Computed values

r2SCAN predicts that the (001) surface plane of orthorhombic NiBaSi (space group Cmce, no. 64) (15.0 Å film) has a surface energy γ of 1.18 J m⁻².

PBEsol gives the (112̄0) surface plane of trigonal Zn₂MgO₃ (space group P3̄m1, no. 164) (7.5 Å film) a surface energy γ of 1.84 J m⁻².

PET-OMat-S (machine-learned potential) predicts that the (001) surface plane of tetragonal Sn₂Co₄ScGe₄ (space group I4̄2m, no. 121) (8.3 Å film) has a surface energy γ of 1.18 J m⁻².

vdW-DF3-opt2 predicts that the (010) surface of TaNbMoP3 (space group Cm) (9.8 Å film) (remark: doubtful: it includes the strain energy of another functional's geometry) has a surface energy γ of 2.73 J m⁻².